Simulation summary

formula, space group, case, measured, functional, remark, result
CdInAlSnN4, I-4, -, -, r2SCAN meta-GGA, -, incompressibility 154 GPa
cesium tin tungsten nitride (Cs₂Sn₂WN₄), R3̄, -, -, r2SCAN+rVV10, -, incompressibility 33 GPa
rubidium yttrium titanium oxide (RbYTi₂O₆), P4/mmm, -, -, HSE06 hybrid DFT, -, calculated E_gap 4.31 eV
Si2As2H7, P-1, -, -, r2SCAN meta-GGA, -, elastic shear modulus 3 GPa; modulus of elasticity 6 GPa
lithium magnesium zinc phosphide (Li₆MgZnP), P3m1, -, -, r2SCAN meta-GGA, -, magnetization M 0.00 μB/atom
Co₄SiP₃, Pm, (011) surface, -, RPBE, -, RPBE-calculated hydrogen adsorption energy ΔE_H* -0.44 eV
magnesium mercury zinc sulfide (MgHg₂ZnS₄), I4̄2m, -, -, r2SCAN+rVV10, -, elastic shear modulus 18 GPa; modulus of elasticity 50 GPa
Hf5Pd25Te8, I4/m, -, -, r2SCAN meta-GGA, -, density ρ 9.41 g cm⁻³; E_compound − E_competing phases 51 meV/atom; E_coh 4.61 eV per atom; density of states at the Fermi level 0.31 per eV per atom
orthorhombic Ag2SO4, Fddd, (001) surface, -, r2SCAN+rVV10, -, surface energy σ 0.55 J/m²
Nb₄Ca₃O₁₂Cl₂, C2/c, -, -, r2SCAN meta-GGA, -, magnetization M 0.00 μB/atom
Fe₂TcTl intermetallic, Cmcm, -, -, r2SCAN meta-GGA, -, cell volume per atom 16.5 Å^3/atom
SrCa2Sn2O7, Cmc21, -, -, r2SCAN+rVV10, -, calculated E_gap 3.25 eV
ZrPt₂Cu intermetallic, Pmmn, (100) surface, -, r2SCAN meta-GGA, -, surface energy σ 1.72 J/m²
Bi₁₇RhMg₁₈CaNa₁₇, Cm, -, -, r2SCAN+rVV10, the magnetic order is undecided, maximum local moment m_max 0.07 μ_B; magnetization 0.01 T; magnitude of the spin polarization at the Fermi level 95 %
Li3Ga2C3, P-3m1, -, -, r2SCAN+rVV10, -, incompressibility 72 GPa
scandium molybdenum oxide (Sc₂Mo₆O₂₁), R3̄, -, -, r2SCAN meta-GGA, -, cell volume per atom 16.1 Å^3/atom
magnesium vanadium oxide (MgV₂O₆), P1̄, -, -, r2SCAN+U, -, density ρ 2.30 g cm⁻³; E_compound − E_competing phases 69 meV/atom
AgAlS2, Pna21, (010) surface, -, r2SCAN meta-GGA, -, r2SCAN-calculated energy of nondissociative adsorption of H₂ -0.09 eV
silver iridium sulfide (AgIrS₂), P2₁/m, -, -, r2SCANh, -, calculated Eg^dir 2.00 eV; calculated band gap including spin-orbit coupling 1.73 eV; density ρ 7.74 g cm⁻³; E_compound − E_competing phases -30 meV/atom
Mn₄FeCo₃ intermetallic, Immm, (013) surface, -, r2SCAN meta-GGA, -, work function φ 3.79 eV
Cu₂SiO₃, Cmc2₁, -, -, DD-r2SCANH with spin-orbit coupling, -, calculated E_gap 3.86 eV
Sr3GaN3, P63/m, -, -, HSE06 hybrid DFT, -, calculated Eg^dir 1.54 eV
D022 Ga₃Nb, -, (112) surface, -, r2SCAN meta-GGA, "on (112), with the saddle 0.53 eV below the gas", energy barrier for dissociating gaseous H₂ on the surface (r²SCAN) 0 eV
copper scandium indium oxide (Cu₂ScInO₄), P3̄m1, -, -, HSE06 hybrid DFT, -, calculated E_gap 2.13 eV
YSc3O6, Ia-3, (111) surface, -, r2SCAN meta-GGA, -, ionization potential (IP) 6.07 eV
ZnCu₂GeO₄, P2/c, -, -, HSE06 hybrid DFT, -, cell volume per atom 11.1 Å^3/atom
LiCu, P4/nmm, -, -, r2SCAN+rVV10, -, magnetization M 0.00 μB/atom
trigonal BaSi₂, P3̄m1, -, "density 4.26 g/cm³ (high-pressure form, EuGe2 type)", r2SCAN meta-GGA, -, density ρ 4.20 g cm⁻³; E_compound − E_competing phases 31 meV/atom; E_coh 4.22 eV per atom; density of states at the Fermi level 0.28 per eV per atom
Ca3SnGe2(BO3)6, P-1, -, -, r2SCAN meta-GGA, -, density ρ 3.94 g cm⁻³; E_compound − E_competing phases 11 meV/atom; E_coh 6.12 eV per atom
Ce4NiSb4, I-42m, -, -, r2SCAN meta-GGA, -, mean formation energy of a set of vacancies 2.49 eV
pyrochlore Ti₂Y₂O₇, -, -, -, HSE06 hybrid DFT, -, calculated Eg^dir 4.52 eV
La₅NSe₄, I4/m, (001) surface, -, r2SCAN meta-GGA, -, work function φ 2.33 eV